Calculated properties

gaseous AsH2(OiPr), name: isopropoxyarsine
functional: ωB97X-D3(BJ)
ZPE correction: 3.132 eV

scission of surface-bound Co(CH2CHCH2)(CO)2 into surface-bound Co(CH2CHCH2)(CO) and CO on the Al/Co termination of CoAl(110)
functional: rev-vdW-DF2
remark: this method missed its lab check; an earlier saddle may be higher
reaction barrier measured from the adsorbed reactant: 0.32 eV

[Zn(HPO4)(H2O)5] dissolved in water, octahedral, singlet, ligand bound by 1 phosphoryl O, protonated at phosphoryl O; ligand, in any protonation state: phosphate
functional: B3LYP-D4/C-PCM with no outer waters
bond length r(O-H) at the H bearing the most positive charge: 0.971 Å
zero-point energy: 392.9 kJ mol⁻¹
CN of Zn: 6

cyclo-CH2CH2CH2CH2CH adsorbed on Co(0001)
functional: rev-vdW-DF2
remark: this method missed its lab check
ΔE_form (ref. CH4(g) and H2(g)): 3.49 eV

gaseous SiEtCl2⁻, singlet, anion of: dichloro(ethyl)silicon
functional: ωB97X-D3(BJ)
silicon–carbon distance (centre to ligand): 1.930 Å
silicon–chlorine distance (centre to ligand): 2.218 Å
angle C-Si-Cl: 97 °
Cl–Si–Cl interatomic angle: 98 °

breakdown of Rh(CH2CHCH2)3* into Rh(CH2CHCH2)2* and CH2CHCH2* on an Rh(111) surface carrying a preadsorbed H layer of 12.7 atoms per nm², in-plane cell area 1.57 nm²
functional: RPBE//rev-vdW-DF2
remark: any barrier to entering the layer is left out; DFT didn't follow the whole path
transition-state level on the energy profile, with the gas-phase reactant as zero: 0.82 eV

a bilayer of GaSe-type Ga2SSe (Se-Ga-Ga-S from the bottom) on H-MoTe2 in AbA AccA stacking, sites lettered from the bottom, anions in capitals, strained to a common lattice
functional: r2SCAN+rVV10
remark: not checked against measurements
energy relative to AbA BaaB stacking: 71.56 meV per unit cell
vdW gap d_vdW (atomic plane to atomic plane): 4.071 Å
ΔV (top vacuum − bottom vacuum): -201.5 mV

amorphous In-Ga-Zn-O (In:Ga:Zn = 1:3:6), Zn atom (neighbours O at 1.90, 1.93 and 2.08 Å; H at 1.68 Å; nearest metal Ga at 3.05 Å; 1.68 Å from the defect) at an O vacancy holding one H (charge -1; as H on metal; the missing O was bonded to 2 Ga and 2 Zn; nearest metals Ga at 1.3 Å, Zn at 1.8 Å, Zn at 2.0 Å, Zn at 3.1 Å and Ga at 3.6 Å)
functional: HSE06 on r2SCAN geometries
remark: such values missed their lab check; a learned potential made the glass; metals trap two of the electrons, and in HSE06 such forms are almost never as stable as charge +1; includes a lasting rearrangement of the glass
⁶⁷Zn quadrupole coupling constant (C_Q): -18.0 MHz
asymmetry η_Q of the quadrupole coupling tensor: 0.47

free pair of neutral neon and gallium atoms, ΔE = E_pair − ΣE_atom, lowest electronic state identified
functional: scalar-relativistic LDA
remark: not checked against measurements
interatomic potential at 1.6 Å: 2.942 eV
interatomic potential at 1.8 Å: 1.280 eV
interatomic potential at 2 Å: 0.533 eV
interatomic potential at 2.2 Å: 0.188 eV
interatomic potential at 2.4 Å: 0.033 eV
interatomic potential at 2.6 Å: -0.029 eV

bond cleavage in cyclo[C(CC)CCH(O)CCHCH]* yielding cyclo[CCCH(O)CCHCH]* and C2* on the Mo(111) slab
functional: rev-vdW-DF2
remark: this method missed its lab check; the saddle has no imaginary mode on a rigid slab; the barrier may be too low, as DFT didn't follow the whole path
reaction barrier measured from the adsorbed reactant: 0.95 eV

clean Cu(111), reaction RuO4 → RuO3* + O* at a full inhibitor layer of benzenethiol (bound by PhSH → C6H5S* + ½ H2; 5.4 per nm²), less one molecule per cell,, 1.48 nm² supercell, gas pressure 10 Pa
functional: transition-state theory on optB88-vdW//r2SCAN+rVV10
remark: not checked against measurements; from a constrained structure, not a true saddle; the adsorbed precursor is ionized, so this holds only at about one per cell; the inhibitors move aside, over an unknown barrier; the top may be a constrained point on the way into the layer; with estimated vibrations
base-10 logarithm of the per-site net rate in s⁻¹ at 150 °C, assuming no competing reactions: -2.9
base-10 logarithm of the per-site net rate in s⁻¹ at 250 °C, assuming no competing reactions: -2.2
base-10 logarithm of the per-site net rate in s⁻¹ at 350 °C, assuming no competing reactions: -1.7

the reaction SiH3CH2CHCH2* → SiH2CH2CHCH2* + H* on Ni/Si-terminated NiSi(111)
functional: harmonic transition-state theory on r2SCAN+rVV10//rev-vdW-DF2
remark: the same calculation in rev-vdW-DF2 missed its lab check on barriers
decadic logarithm of the forward rate coefficient in s⁻¹ at 200 °C: 10.6
decadic logarithm of the forward rate coefficient in s⁻¹ at 300 °C: 10.8
decadic logarithm of the forward rate coefficient in s⁻¹ at 400 °C: 10.9
log10(k_rev/s⁻¹) at 300 °C, per site at unit coverages: 1.6
log10 of the probability of reaction per surface impingement from the gas at 300 °C: 0.0

clean W(110), reaction [C4H10O3P]H* + Hf(MeCp)2Me(OMe) → [C4H10O3P]Hf(MeCp)2(OMe)* + CH4 (Hf(MeCp)2Me(OMe) = methoxo(methyl)bis(methylcyclopentadienyl)hafnium) at a full inhibitor layer of butylphosphonic acid (bound by BuPO3H2 → PC4H10O3* + ½ H2; 5.4 per nm²), less one molecule per cell,, A = 1.48 nm² per cell
functional: r2SCAN+rVV10
remark: not checked against measurements; the reference layer relaxed to a lower form
transition-state energy relative to the separated reactants: 1.06 eV
activation barrier from the adsorbed state: 1.70 eV

amorphous In-Ga-Zn-O (In:Ga:Zn = 1:1:4), Zn atom (bonded to 4 O; 3.58 Å from the defect) at an O vacancy (charge 0; the missing O was bonded to 1 In and 3 Zn; nearest metals Zn at 1.5 Å, Zn at 1.7 Å, In at 1.9 Å, Zn at 2.5 Å and Zn at 3.6 Å)
functional: LAK on r2SCAN geometries
remark: such values missed their lab check; a learned potential made the glass
⁶⁷Zn quadrupole coupling constant (C_Q): -19.8 MHz

deposition of NbSi2(s) from NbCl5(g) and 13/2 SiH2I2(g), releasing 5/4 SiCl4(g), 13/4 SiI4(g) and 13/2 H2(g)
functional: RPBE//rev-vdW-DF2
remark: this method missed its lab check, putting depositions too far uphill
reaction energy from total electronic energies: -1.32 eV
reaction free energy at 200 °C with each gas at 1 bar: -2.51 eV
reaction free energy at 300 °C with each gas at 1 bar: -2.72 eV
reaction free energy at 400 °C with each gas at 1 bar: -2.94 eV

wurtzite AlN with Ti on 4.17% of the cation sites and C on 4.17% of the anion sites, stress-free, one quasi-random Al46Ti2C2N46 cell, lowest unconstrained path found for polarization reversal in 48 formula units
functional: r2SCAN+rVV10
V_TS per cation: 21.38 Å³
c/a at the transition state: 1.605
calculated bandgap energy (at the transition state): 3.72 eV

amorphous In-Ga-Zn-O (In:Ga:Zn = 1:2:1), Zn atom (with a share of the trapped electrons; neighbours O at 1.89, 1.98 and 2.04 Å; nearest metal Ga at 2.38 Å; 3.44 Å from the defect) at an O vacancy holding one H (charge -1; as H on metal; the missing O was bonded to 1 In, 2 Ga and 1 Zn; nearest metals Zn at 1.8 Å, In at 2.2 Å, Ga at 2.4 Å, Ga at 3.1 Å and Zn at 3.4 Å)
functional: r2SCAN ΔSCF
remark: not checked against measurements; a learned potential made the glass; it may ionize in a larger cell; metals trap two of the electrons, and in HSE06 such forms are almost never as stable as charge +1; without the cell's charged background, about 0.2 eV higher per unit of positive charge
core-electron binding energy shift ΔCEBE of Zn 2p from the Zn mean in the defect-free film: -0.53 eV

regular aluminum-oxygen bond near the interface of amorphous Al2O3 on amorphous In3GaZn2O8, 2.8 Å into the amorphous Al2O3 from interface 2, total charge 0, reaction: among the atoms of Al-O + HF, a step that breaks O-Al, Al-O, Al-O and O-H and forms Al-O, Al-O and O-H
functional: RPBE
remark: one path at one site in one model; a more direct path may be much lower; an end point may not be fully relaxed; more than one step, with one saddle converged; not checked against measurements
activation barrier in the forward direction: 0.62 eV
reverse energy barrier: 0.73 eV

(0001) face of AlN with three quarters of its outermost aluminum atoms bound to NH2 and the remainder to NH3, C atom (bonded to 3 H and C; one of 2 alike) of intact adsorbed AlMe2(OiPr), areal coverage of 1.00 per square nanometer
functional: r2SCAN ΔSCF on r2SCAN+rVV10 geometries
remark: not checked against measurements; the slab has an unscreened polarization field
carbon 1s core-electron binding energy shift (ΔCEBE) relative to C bonded to 3 H and one C in gaseous (CH3)2AlOCH(CH3)2: -1.48 eV
initial-state part of the C 1s shift (relative to C bonded to 3 H and C in gaseous AlMe2(OiPr)): -0.50 eV
final-state (screening) part of the C 1s shift (relative to C bonded to 3 H and C in gaseous AlMe2(OiPr)): -0.98 eV

amorphous In-Ga-Zn-O (In:Ga:Zn = 2:1:3), Ga atom (bonded to 5 O; 2.45 Å from the defect) at interstitial H (charge -1; as a hydroxyl; nearest metals Ga at 2.4 Å, Zn at 2.5 Å, Zn at 2.5 Å, In at 2.5 Å and Zn at 2.6 Å)
functional: DFT (r2SCAN)
remark: such values missed their lab check; a learned potential made the glass; it may ionize in a larger cell; metals trap two of the electrons, and in HSE06 such forms are almost never as stable as charge +1; includes a lasting rearrangement of the glass
⁷¹Ga quadrupolar coupling constant C_Q: -24.4 MHz
asymmetry η_Q of the quadrupole coupling tensor: 0.55

gaseous MoCp(CO)2(NO), name: dicarbonyl(cyclopentadienyl)(nitrosyl)molybdenum
functional: ωB97M-V//ωB97X-D3(BJ)
remark: not checked against measurements
EA_v: 0.17 eV
EA_adiab: 0.85 eV
anion VDE: 1.66 eV

gas-phase reaction SnCl3(dmae) → SnCl3 + dmae, dmae: 2-dimethylaminoethoxo
functional: r2SCAN-D4//PBE0-D3(BJ)
remark: not checked against measurements
bond dissociation energy at 298 K (as an enthalpy): 318.1 kJ mol⁻¹

SnS-structured monolayer SnTe, biaxial strain of +2%, optimized from a polar starting geometry
functional: DFT (LDA)
remark: not checked against measurements
valence-band maximum (VBM) vs. vacuum above the slab: -4.379 eV
E_C − E_vac,top: -3.715 eV

gas-phase silyl group transfer between Rh(CH2CHCH2)3 and SiHCl3 producing Rh(CH2CHCH2)2(SiCl3) and CH3CHCH2
functional: ωB97M-V//ωB97X-D3(BJ)
Eckart-barrier tunneling enhancement factor at the highest saddle point at 100 °C: 1.4
Eckart-barrier tunneling enhancement factor at the highest saddle point at 200 °C: 1.3
Eckart-barrier tunneling enhancement factor at the highest saddle point at 300 °C: 1.2
Eckart-barrier tunneling enhancement factor at the highest saddle point at 400 °C: 1.1

amorphous SiO2 between W(110) electrodes with 1.8 more O per nm², W atom (bonded to 2 O at 2.04 to 2.25 Å and 7 W at 2.60 to 3.19 Å; in the electrode's outer plane) in a stack
functional: r2SCAN ΔSCF
remark: atoms' shifts narrowly missed their lab check; one small model of the interface; the stack has a lower, rebuilt form
W 4f7/2 CEBE (zero at E_F, scale calibrated to one measured line): 31.17 eV
W 4f chemical shift from the mean binding energy in the electrode interior: 0.07 eV

the aqueous cleavage of the Si-O bond of Si(OH)3-OSiH3 (a cluster model of SiO2) by water (helped by H2PO4⁻), 3 further explicit waters, etchant at 1 mol/L, associative path
functional: ωB97M-V/SMD//B3LYP-D4
remark: this method missed its lab check
gas-phase electronic energy component of the Gibbs free energy of activation at 25 °C: -39.3 kJ mol⁻¹
implicit-solvent correction to the activation free energy at 25 °C: 49.0 kJ mol⁻¹
zero-point vibrational energy (ZPVE) contribution to the Gibbs energy of activation at 25 °C: -4.6 kJ mol⁻¹
thermal enthalpy term ΔH‡_therm of the Gibbs energy of activation at 25 °C: 0.6 kJ mol⁻¹
−TΔS‡ at 25 °C: 51.5 kJ mol⁻¹

near-interface oxygen vacancy at SiO2/4H-SiC(1-100), layer: amorphous SiO2, distance from interface 2: 3.2 Å, bonded atoms: 2 Si
functional: HISS
remark: one site in one model; not converged with the cell's size; the same calculation in HSE06 missed its lab check
Hubbard U of the defect level, U_eff, with q = +1 as the middle charge state: -1.10 eV

Cl⁺ fragment ion production via e⁻ + FeCl3 → FeCl2 + Cl⁺ + 2e⁻ in the gas phase
functional: PBE0-D3(BJ)//ωB97X-D3(BJ)
remark: not checked against measurements
0 K thermochemical threshold energy: 15.36 eV

free pair of neutral neon and niobium atoms, lowest-energy state found, separate α and β spatial orbitals
functional: scalar-relativistic r2SCAN
spin-squared expectation value ⟨S²⟩ at 1.8 Å: 8.75
spin-squared expectation value ⟨S²⟩ at 2 Å: 8.75
spin-squared expectation value ⟨S²⟩ at 2.2 Å: 8.75
spin-squared expectation value ⟨S²⟩ at 2.4 Å: 8.75
spin-squared expectation value ⟨S²⟩ at 2.6 Å: 8.75

P42/nmc tetragonal modification of Hf0.5Zr0.5O2, fully relaxed Hf16Zr16O64 supercell, one special quasi-random structure
functional: DFT-PBEsol
calculated bandgap energy: 4.23 eV

Σ3 (112)[1-10] symmetric tilt grain boundary in CsCl-type RuAl with interstitial N, one segregated atom for every 0.87 nm² of boundary
functional: DFT (r2SCAN)
remark: not checked against measurements; the host has moments that may be an artifact
segregation energy at the most stable site, relative to an interstitial site in bulk RuAl (negative = favourable): -1.01 eV

β-trisilicon tetranitride, vacancy-Si pair (VN–SiN), charge -3, spin 1/2, on the N site with 3 Si at a mean 1.74 Å and the N site with 3 Si at a mean 1.74 Å, about C1 symmetry, nucleus: Si with 3 N at 1.74 to 1.79 Å and 1 Si at 2.20 Å, 4.74 Å from the atom with the most spin
functional: hybrid DFT (HSE06)
remark: the isotropic part lacks core polarization
²⁹Si Fermi contact term: -110 MHz
anisotropic ²⁹Si hyperfine constant b (A∥ = a + 2b): -4.46 MHz